Computed values

We ran r²SCAN on Au8Ga2Ge (C2/m) and found that its n(Ge 4s) per atom summed over filled states is 1.7, its occupied Ge 4s band centre relative to E$_F$ is -8.32 eV, its n(Ge 4p) per atom summed over filled states is 2.6 and its occupied Ge 4p band centre relative to E$_F$ is -4.32 eV.